Simulation summary

At the LAK level, Ac2O2BrCl in P4mm (remark: doubtful: it includes the strain energy of another functional's geometry) shows an alloy formation enthalpy from the P4/nmm parent compounds AcOBr and AcOCl of 5.227 meV/atom.
At the HSE06 level, ordered AcOBr0.75Cl0.25 in I4mm (remark: doubtful: it includes the strain energy of another functional's geometry) shows an alloy formation enthalpy from the P4/nmm parent compounds AcOBr and AcOCl of 4.083 meV/atom.